Formula & Space group & System & Theory & Remark & E − E(P$\bar{6}$m2 order, 33% unlike pairs) [meV atom⁻¹] \\
\hline
ordered InTe$_{0.5}$Se$_{0.5}$ & P3m1 & P3m1 order with 17% unlike pairs & TM & doubtful: it includes the strain energy of another functional's geometry & 0.123 \\